Q: What does GGA-PBE give for Bi_Hf in rocksalt HfN (space group Fm-3m, no. 225) (substituted fraction x = 1/16)?
A: The density of states within about 0.4 eV of the Fermi energy is 0.302 states/eV per atom.

Q: What does DFT-LDA give for BPS4 (space group I-4, no. 82)?
A: The C44 is 55.13 GPa, the highest Γ-point phonon frequency of the simulation cell is 686.1 cm⁻¹, the isotropic Poisson ratio (VRH) is 0.223, the polycrystalline longitudinal elastic wave velocity v_l is 5.754 km/s, the polycrystalline transverse sound velocity is 3.437 km/s and the Debye temperature from elastic wave velocities is 433.9 K.

Q: What does RPBE give for CuMgS2 (space group C2/m)?
A: The calculated VBM–CBM gap is 0.00 eV.

Task: estimate the DFT-LDA result for NiPd(11-20) surface (space group R-3m, no. 166) (8.1 Å thick film).
Answer: magnetic moment 0.53 μ_B/atom

Q: What does r2SCAN meta-GGA give for AsGa(0001) surface (space group R-3m, no. 166) (13.3 Å thick film) (remark: doubtful)?
A: The shortest interatomic distance d_min is 2.442 angstrom.

Q: What does GGA-PBE give for Sn_Mn in InMnO3 (space group P6_3/mmc, no. 194) (with 12.5% tin) (remark: not the ground state)?
A: The density of states within about 0.4 eV of the Fermi energy is 0.167 states/eV per atom, the spin polarisation of the electronic states near the Fermi level is 38.65 %, the total spin moment m_s of the cell is 28.11 μB and the largest single-site spin moment (m_max) is 3.776 μB.

Task: estimate the GGA-PBEsol result for a thin film exposing the (010) face of IIn (~12 Å thick, outermost In replaced by Tl).
Answer: EA 2.90 eV

Task: estimate the MACE-MPA-0 (machine-learned potential) result for LiO2Ti(100) surface (space group I4_1/amd, no. 141) (6.1 Å thick film).
Answer: surface energy per unit area 0.72 J/m^2